crystal; symmetry; system; method; remark; result
corundum (aluminium oxide); -; pair made of a C substitutional on Al and an O self-interstitial, charge -1, atom: Al with 6 O at 1.82 to 2.20 Å, 3.2 Å from the defect; r2SCAN ΔSCF; such values missed their lab check, which had only other elements; "ΔE_B(Al 2p) relative to the perfect crystal 0.12 eV; initial-state component of the aluminum 2p XPS chemical shift, referenced to the defect-free host 0.12 eV; final-state contribution to the Al 2p core-level shift relative to the perfect crystal 0.00 eV"
amorphous HfO2 capacitor with Ti3AlC(001) electrodes; -; "Al atom (bonded to 7 Ti at 2.68 to 2.92 Å and 1 Hf at 2.75 Å; 3.8 Å from the defect's centre; 0.3 Å into the electrode from the electrode's outer plane) at Si on Hf's site (3.2 Å into the amorphous HfO2 from the electrode's outer plane) in a stack"; LAK ΔSCF on r2SCAN geometries; "atoms' shifts narrowly missed their lab check; one small model of the interface; the stack's own moments are left out; the frozen core made Al's shifts 12% off in test molecules"; Al 2p XPS peak shift on the binding-energy scale, measured from the mean position inside the defect-free electrode -0.71 eV
orthorhombic Hf0.5Zr0.5O2(100) on amorphous Al2O3; -; "Al atom (bonded to 6 O at 1.79 to 2.15 Å; 0.7 Å into the amorphous Al2O3 from the interface) in a stack"; HSE06 ΔSCF; "atoms' shifts narrowly missed their lab check; one small model of the interface; the alloy is an ordered stand-in; the frozen core made Al's shifts 12% off in test molecules"; Al 2p core-electron binding energy shift (ΔCEBE), with the a-Al2O3 interior average set to zero -0.59 eV
amorphous Al2O3 on an amorphous InGa3Zn2O8 substrate; -; "Al atom (bonded to 4 O at 1.81 to 2.23 Å; 1.6 Å from the defect's centre; 3.7 Å into the amorphous Al2O3 from the interface) at an O vacancy (charge 0; 5.2 Å into the amorphous Al2O3 from the interface) in a stack"; PBEsol ΔSCF on HSE06 geometries; "atoms' shifts narrowly missed their lab check; one small model of the interface; the frozen core made Al's shifts 12% off in test molecules"; "Al 2p binding energy shift with respect to the same atom without the defect -0.93 eV; ΔE_B^initial(Al 2p) vs. the same atom without the defect -0.18 eV; final-state term of ΔE_B(Al 2p) relative to the same atom in the defect-free model -0.75 eV"
aluminium nitride; -; pair made of a C substitutional on N and a N vacancy, charge 0, atom: Al with 1 C at 1.86 Å and 2 N at 1.87 Å, 1.9 Å from the defect; PBEsol ΔSCF on r2SCAN geometries; such values missed their lab check, which had only other elements; ΔE_B(Al 2p) relative to the perfect crystal -0.41 eV
indium gallium zinc oxide; P2/m, no. 10; pair made of an Al substitutional on Ga and an O self-interstitial, Ga and Zn ordered in rows, charge +2, atom: Al with 5 O at 1.77 to 1.99 Å, part of the defect; PBEsol ΔSCF on r2SCAN geometries; such values missed their lab check, which had only other elements; ΔE_B(Al 2p) relative to Al_Ga (q = 0) 1.08 eV
hafnium zirconate; Pc, no. 7; pair made of an Al substitutional on Zr and a F substitutional on O, polar orthorhombic phase, Hf and Zr in alternate (001) planes, charge 0, on the O site with 2 Zr at 2.04 to 2.16 Å and 1 Hf at 2.13 Å, atom: Al with 5 O at 1.90 to 1.98 Å and 1 F at 1.98 Å, part of the defect; r2SCAN ΔSCF; such values missed their lab check, which had only other elements; "ΔE_B(Al 2p) relative to Al_Hf (q = -1) 0.35 eV; initial-state Al 2p binding-energy shift with respect to the Al_Hf defect with charge -1 0.26 eV; final-state contribution to the Al 2p core-level shift relative to Al on the Hf site in charge state -1 0.09 eV"
amorphous Al2O3 on an amorphous InGaZnO4 substrate; -; "Al atom (bonded to 5 O at 1.75 to 2.15 Å and 1 Cl at 2.26 Å; bonded to the added Cl; 2.9 Å into the amorphous Al2O3 from the interface) at an O vacancy with added Cl (charge +1; 5.2 Å into the amorphous Al2O3 from the interface) in a stack"; r2SCAN ΔSCF on HSE06 geometries; "atoms' shifts narrowly missed their lab check; one small model of the interface; the frozen core made Al's shifts 12% off in test molecules"; Al 2p binding energy shift with respect to the same atom without the defect 0.65 eV
Al2O3/GaN(0001); -; "Al atom (bonded to 6 O at 1.86 to 1.99 Å; 1.7 Å into the amorphous Al2O3 from the interface at the Ga face (0001) of GaN) in a stack"; r2SCAN ΔSCF on HSE06 geometries; "atoms' shifts narrowly missed their lab check; one small model of the interface; the glass has partly ordered; the frozen core made Al's shifts 12% off in test molecules"; Al 2p core-electron binding energy shift (ΔCEBE), with the a-Al2O3 interior average set to zero -0.53 eV
amorphous Al2O3 layer between (110)-oriented molybdenum electrodes with an additional 6.2 oxygen atoms per square nanometre; -; "Al atom (bonded to 3 O at 1.76 to 1.81 Å and 1 N at 1.87 Å; bonded to the added N; 3.1 Å into the amorphous Al2O3 from the electrode's outer plane) at interstitial N (1.3 Å outside the electrode's outer plane) in a stack"; r2SCAN ΔSCF; "atoms' shifts narrowly missed their lab check; one small model of the interface; the stack has a lower, rebuilt form; includes a wider rearrangement of the stack; the frozen core made Al's shifts 12% off in test molecules"; Al 2p binding energy shift with respect to the same atom without the defect -0.86 eV
amorphous Al2O3 on an amorphous SiO2 substrate; -; "Al atom (bonded to 3 O at 1.73 to 1.87 Å and 1 Al at 2.58 Å; 1.2 Å from the defect's centre; 3.8 Å into the amorphous Al2O3 from the interface) at an O vacancy (charge 0; 4.4 Å into the amorphous Al2O3 from the interface) in a stack"; PBEsol ΔSCF on HSE06 geometries; "atoms' shifts narrowly missed their lab check; one small model of the interface; includes a wider rearrangement of the stack; atoms move off their sites; the frozen core made Al's shifts 12% off in test molecules"; "Al 2p core-level shift with respect to the mean binding energy in the interior of a-Al2O3 without the defect -0.90 eV; Al 2p core-level shift in the initial-state approximation, relative to the average for atoms inside the amorphous Al2O3 in the absence of the defect -0.48 eV; ΔBE(Al 2p), final-state component, w.r.t. avg. BE inside defect-free a-Al2O3 -0.42 eV"
amorphous Al2O3 on an amorphous InGaZn4O7 substrate; -; "Al atom (bonded to 4 O at 1.76 to 1.77 Å; 5.2 Å into the amorphous Al2O3 from the interface) in a stack"; HSE06 ΔSCF; "atoms' shifts narrowly missed their lab check; one small model of the interface; the frozen core made Al's shifts 12% off in test molecules"; Al 2p core-electron binding energy shift (ΔCEBE), with the a-Al2O3 interior average set to zero 0.23 eV
amorphous Al2O3 on amorphous Si3N4; -; "Al atom (bonded to 5 O at 1.77 to 1.93 Å; 1.4 Å into the amorphous Al2O3 from the interface) in a stack"; PBEsol ΔSCF on HSE06 geometries; "atoms' shifts narrowly missed their lab check; one small model of the interface; the frozen core made Al's shifts 12% off in test molecules"; "Al 2p core-electron binding energy shift (ΔCEBE), with the a-Al2O3 interior average set to zero -0.65 eV; Al 2p binding-energy shift in the initial-state approximation, referenced to the mean line inside the amorphous Al2O3 layer -0.58 eV; total minus initial-state Al 2p core-level shift (both relative to the mean line inside the amorphous Al2O3) -0.07 eV"
amorphous Al2O3 on an amorphous In3GaZn2O8 substrate; -; "Al atom (bonded to 4 O at 1.74 to 1.76 Å; 4.3 Å into the amorphous Al2O3 from the interface) in a stack"; r2SCAN ΔSCF on HSE06 geometries; "atoms' shifts narrowly missed their lab check; one small model of the interface; the frozen core made Al's shifts 12% off in test molecules"; Al 2p core-electron binding energy shift (ΔCEBE), with the a-Al2O3 interior average set to zero -0.50 eV
Al2O3 on 4H-SiC(0001); -; "Al atom (bonded to 4 O at 1.81 to 2.27 Å, 2 C at 2.12 to 2.33 Å and 1 Si at 2.49 Å; 2.3 Å from the defect's centre; 0.8 Å into the amorphous Al2O3 from the interface at the C face (000-1) of 4H-SiC) at a C dangling bond (backed by three Si) (charge -1; 0.9 Å into the 4H-SiC from the interface at the C face (000-1) of 4H-SiC) in a stack"; r2SCAN ΔSCF on HSE06 geometries; "atoms' shifts narrowly missed their lab check; one small model of the interface; the frozen core made Al's shifts 12% off in test molecules"; Al 2p core-level shift with respect to the mean binding energy in the interior of a-Al2O3 without the defect -1.19 eV
Al2O3 on Ge(001); -; "Al atom (bonded to 4 O at 1.69 to 1.84 Å; 1.6 Å into the amorphous Al2O3 from the interface) in a stack"; r2SCAN ΔSCF on HSE06 geometries; "atoms' shifts narrowly missed their lab check; one small model of the interface; the frozen core made Al's shifts 12% off in test molecules"; Al 2p core-electron binding energy shift (ΔCEBE), with the a-Al2O3 interior average set to zero -0.66 eV